First-principles data

[PBEsol] tetragonal Ge1 Ni4 Si1 (space group #123) (remark: without LO-TO splitting): highest phonon wavenumber at q = 0 (without LO–TO splitting) = 427 cm-1
[PBEsol] tetragonal In1 Pt2 Sr1 Zn1 (space group #119) (remark: without LO-TO splitting): highest phonon wavenumber at q = 0 (without LO–TO splitting) = 171 cm-1
[PBEsol] Zr6NiInGa (space group P-6): ΔHf = -0.37 eV atom⁻¹
[HSE06] tetragonal Au1 Pt2 Zn3 (space group #123) (remark: without LO-TO splitting): highest phonon wavenumber at q = 0 (without LO–TO splitting) = 209 cm-1
[BEEF-vdW] triclinic Bi2 O8 Sb4 Te1 (space group #2): volume = 22.8 A^3/atom
[HSE06] Pb3ZnSeTe3 (space group Amm2) (remark: without LO-TO splitting): highest phonon wavenumber at q = 0 (without LO–TO splitting) = 150 cm-1
[r²SCAN+rVV10] rhombohedral S3 Se1 Sn2 (space group #166): mass per unit volume = 4.717 g cm⁻³, average distance from each atom to its closest neighbor = 2.596 Å, unit-cell parameter a = 7.402 Å, lattice parameter c = 18.37 Å, mean separation ⟨d⟩ between selenium and its 3 closest neighbors = 2.680 Å, mean separation ⟨d⟩ between sulfur and its 3 closest neighbors = 2.581 Å
[DD-r²SCANH] cubic Ca1 F6 Ge1 (space group #225): calculated Eg = 13.50 eV
[PBEsol] hexagonal B4 Hf1 Sc1 (space group #191), 1/1 SL: elastic stiffness coefficient c33 = 413.3 GPa, elastic stiffness coefficient c44 = 232.5 GPa, Drude plasma energy ħω_p averaged over directions = 5.451 eV, ωp (basal plane) = 5.490 eV, ωp ∥ c = 5.372 eV, orientationally averaged ρλ figure of merit = 11.87 10⁻¹⁶ Ω m²
[r²SCAN+D3(BJ)-ATM] orthorhombic Ag2 F5 In1 (space group #71): volume = 14.7 A^3/atom
[HSE06+BSE] double perovskite LiBa2ReO6: lowest direct exciton binding energy = 1.247 eV, energy of the lowest optically active exciton = 2.572 eV
[r²SCAN+rVV10] monoclinic Cu2 Pt1 (space group #12): ΔHf = -0.14 eV atom⁻¹
[optB88-vdW] Sr3Ca3Pt3Ag2Au (space group C2), +2.4% biaxial strain in the (100) plane: density of electronic states g(E) within roughly 0.4 eV on either side of the Fermi level = 0.420 states/eV per atom, strain energy = 9.288 meV atom⁻¹, half-trace of the in-plane stress tensor (compression negative) = 2.226 GPa
[MACE-MPA-0 (machine-learned potential)] trigonal Fe2 Hf1 Pd9 (space group #164) (remark: not the ground state): volume = 15.4 A^3/atom
[PET-OMAD-S (machine-learned potential)] tetragonal As1 In6 P5 (space group #115): G_VRH = 30.36 GPa, Young's modulus E in the Hill approximation = 78.46 GPa, elastic stiffness coefficient c11 = 110.4 GPa, elastic stiffness coefficient c12 = 29.06 GPa, elastic stiffness coefficient c13 = 49.81 GPa, elastic stiffness coefficient c33 = 87.99 GPa
[HSE06] tetragonal Pt2 S1 Se1 (space group #115): calculated Eg = 1.36 eV
[HSEsol] cubic Ga1 Mn1 (space group #198), at 15 GPa: lowest optical phonon frequency at Γ (imaginary shown as negative) = 63.05 cm-1
[PET-OMat-S (machine-learned potential)] tetragonal Fe6 Si1 Sn1 (space group #123): lowest optical phonon frequency at Γ (imaginary shown as negative) = 104.0 cm-1
[PET-OMat-S (machine-learned potential)] tetragonal Nb2 Ru3 Sc1 (space group #123): ΔHf = -0.38 eV atom⁻¹
[LDA] orthorhombic As2 B2 Ga1 Sb1 (space group #44) (remark: doubtful: it includes the strain energy of another functional's geometry): ΔHf = 0.16 eV atom⁻¹
[HSE06] rhombohedral Al2 As3 Ga5 P4 (space group #160): calculated Eg = 1.96 eV
[PBEsol+DMFT] tetragonal Lu1 Si1 Ti1 (space group #129): calculated Eg = 0.00 eV
[r²SCAN+D3(BJ)] rhombohedral Sb4 Se3 (space group #166), uniaxial strain ∥ [1-100]: -1%: lowest optical phonon frequency at Γ (imaginary shown as negative) = 25.51 cm-1
[PET-OMat-S (machine-learned potential)] Na2CdSTe (space group Cm): volume = 27.1 A^3/atom